Computed values

With LDA, we obtain for MgSeO4 (I-4, No. 82) a lowest q = 0 optical phonon frequency ν_opt (minus sign if imaginary) of 98.60 1/cm.
Calculations on NiAs-type NiPo with LDA yield a lowest q = 0 optical phonon frequency ν_opt (minus sign if imaginary) of 93.87 1/cm.
Calculations on NiIn3 (P42/mnm, No. 136) with PBEsol yield a lowest q = 0 optical phonon frequency ν_opt (minus sign if imaginary) of 23.29 1/cm.
Calculations on Sc3Rh4Cu (R-3m, No. 166) with PBEsol yield a lowest q = 0 optical phonon frequency ν_opt (minus sign if imaginary) of 99.27 1/cm.
With PBEsol, we obtain for W3Mo3Al2 (R32) a lowest q = 0 optical phonon frequency ν_opt (minus sign if imaginary) of 133.4 1/cm.
Calculations on Cs2Te3 (Immm, No. 71) with PBEsol yield a lowest q = 0 optical phonon frequency ν_opt (minus sign if imaginary) of 28.37 1/cm.
Calculations on K2AlF6 (P-3m1, No. 164) with PET-MAD-S 1.6 (machine-learned potential) yield a lowest q = 0 optical phonon frequency ν_opt (minus sign if imaginary) of 74.25 1/cm.
Calculations on Mg2Au4AgAl (R-3m, No. 166) with PBEsol yield a lowest q = 0 optical phonon frequency ν_opt (minus sign if imaginary) of 46.05 1/cm.
Calculations on CaPd2Sb (Pnma) with PET-OMat-S (machine-learned potential) yield a lowest q = 0 optical phonon frequency ν_opt (minus sign if imaginary) of -31.33 1/cm.
With EAM (force field), we obtain for CoNiCu2 (R3m, No. 160) a lowest q = 0 optical phonon frequency ν_opt (minus sign if imaginary) of 85.46 1/cm.
Calculations on CoPtNiAl (R3m, No. 160) with MACE-MPA-0 (machine-learned potential) yield a lowest q = 0 optical phonon frequency ν_opt (minus sign if imaginary) of 73.35 1/cm.
With PBEsol, we obtain for TaRhNiCu (I-4m2, No. 119) a lowest q = 0 optical phonon frequency ν_opt (minus sign if imaginary) of 148.7 1/cm.
With SevenNet-0 (machine-learned potential), we obtain for SrMg5Pd2 (Immm, No. 71) a lowest q = 0 optical phonon frequency ν_opt (minus sign if imaginary) of 69.24 1/cm.
Calculations on ordered Sn0.5Ge0.25Si0.25O2 (Imm2, No. 44) with rigid-ion Morse (force field) yield a lowest q = 0 optical phonon frequency ν_opt (minus sign if imaginary) of -120.4 1/cm.
With PBEsol, we obtain for CuIrS2 (C2/m, No. 12) a lowest q = 0 optical phonon frequency ν_opt (minus sign if imaginary) of 71.85 1/cm.
Calculations on ordered In0.2Ga0.2Al0.6P (R3m, No. 160) with PET-OMat-S (machine-learned potential) yield a lowest q = 0 optical phonon frequency ν_opt (minus sign if imaginary) of 51.02 1/cm.
Calculations on Si2CSn (Fmm2, No. 42) with PET-OMat-S (machine-learned potential) yield a lowest q = 0 optical phonon frequency ν_opt (minus sign if imaginary) of 142.0 1/cm.
Calculations on ordered BeHg0.5Zn0.5Te2 (P3m1, No. 156) with PBEsol yield a lowest q = 0 optical phonon frequency ν_opt (minus sign if imaginary) of 21.72 1/cm.
Calculations on SrReO3 (C2/m, No. 12) with MACE-MPA-0 (machine-learned potential) yield a lowest q = 0 optical phonon frequency ν_opt (minus sign if imaginary) of 64.89 1/cm.
Calculations on La4InGa2 (R-3m, No. 166) with PBEsol yield a lowest q = 0 optical phonon frequency ν_opt (minus sign if imaginary) of 52.93 1/cm.
With SevenNet-l3i5+D3(BJ) (machine-learned potential), we obtain for ordered In0.25Ga0.75Se (Cm, No. 8) a lowest q = 0 optical phonon frequency ν_opt (minus sign if imaginary) of 16.37 1/cm.
With rVV10, we obtain for TaSnS4 (C2/m, No. 12) a lowest q = 0 optical phonon frequency ν_opt (minus sign if imaginary) of -55.53 1/cm.
With PBEsol, we obtain for HgTlCl (P4/nmm, No. 129) a lowest q = 0 optical phonon frequency ν_opt (minus sign if imaginary) of 17.66 1/cm.
With MACE-MPA-0 (machine-learned potential), we obtain for ScAu8Ga2 (P-1, No. 2) a lowest q = 0 optical phonon frequency ν_opt (minus sign if imaginary) of 34.76 1/cm.